DFT results

When I-site Te in AgCu$_2$I$_4$ in I$\bar{4}$ (1 out of 20) is calculated with DFT-LDA, the density of states within about 0.4 eV of the Fermi level is 0.741 states/eV per atom. We ran GGA-PBEsol on Al-site Sn (site 2 of 3) in La$_2$PtCu$_3$Al$_4$ in C222 (1 out of 12) and found that its density of states within about 0.4 eV of the Fermi level is 0.617 states/eV per atom. We ran HSEsol on Ta6GaSb in Pm-3 and found that its density of states within about 0.4 eV of the Fermi level is 0.804 states/eV per atom. When ordered Ge$_{0.8}$Sn$_{0.2}$ in C2/m is calculated with r²SCAN, the density of states within about 0.4 eV of the Fermi level is 0.035 states/eV per atom. We ran OFR2 on Hf$_3$N in R$\bar{3}$c and found that its density of states within about 0.4 eV of the Fermi level is 0.638 states/eV per atom. When neutral antisite Au on the Al sublattice in Hf$_3$PdNiAuAl$_3$ in P3 (27 atoms/cell) is calculated with HSE, the density of states within about 0.4 eV of the Fermi level is 0.416 states/eV per atom. When CoNi$_2$Cu$_2$ in P$\bar{3}$m1 is calculated with r²SCAN, the density of states within about 0.4 eV of the Fermi level is 0.773 states/eV per atom, the spin polarisation near the Fermi level is -62.78 % and the largest spin moment on one atom is 1.994 μB. We ran r²SCAN on Ti-site Ta (next to 1 C) in Ti$_3$GaC in C2/m (1 out of 18) and found that its density of states within about 0.4 eV of the Fermi level is 0.664 states/eV per atom. We ran HSE on neutral antisite Y on the Ga sublattice in YAu$_2$Ga$_2$ in I4/mmm (25 atoms/cell) and found that its density of states within about 0.4 eV of the Fermi level is 0.356 states/eV per atom. We ran WC on neutral antisite As on the Cu sublattice in PdCuAsO in P4/nmm (32 atoms/cell) and found that its density of states within about 0.4 eV of the Fermi level is 0.569 states/eV per atom. We ran rVV10 on ZrTiS2Se2 in P2/m and found that its density of states within about 0.4 eV of the Fermi level is 0.236 states/eV per atom, its shear modulus (Hill average) is 23.63 GPa, its Young's modulus (Hill average) is 58.70 GPa and its Poisson's ratio (Hill average) is 0.242. We ran HSE on Fe-site Pt in full-Heusler Co$_2$FeSi (dopant: Pt, 25%) and found that its density of states within about 0.4 eV of the Fermi level is 0.132 states/eV per atom, its spin polarisation near the Fermi level is 81.74 %, its net spin moment of the cell is 22 μB and its largest spin moment on one atom is 3.334 μB. When Ti$_6$CoGa$_2$ in P$\bar{6}$2m is calculated with DFT-LDA, the density of states within about 0.4 eV of the Fermi level is 1.240 states/eV per atom. We ran rVV10 on ZrNbTe$_4$ in C2/m and found that its density of states within about 0.4 eV of the Fermi level is 0.607 states/eV per atom. When a neutral Pt monovacancy in YRhPt in Imma (36 atoms/cell) is calculated with r²SCAN, the density of states within about 0.4 eV of the Fermi level is 0.701 states/eV per atom. When a neutral Al vacancy in θ-Al2Cu in I4/mcm (24-atom cell) is calculated with r²SCAN, the density of states within about 0.4 eV of the Fermi level is 0.342 states/eV per atom.